perchloronaphthalene (P2_1/c), Br replacing Cl (BrCl), Wyckoff 4e, x = 0.47, y = 0.5, z = 0.16, equilibrated with the competing phases the compound would decompose into
functional: r²SCAN+rVV10 with HSE06 band edges
formation energy with Fermi level at valence band top (charge 0): 1.39 eV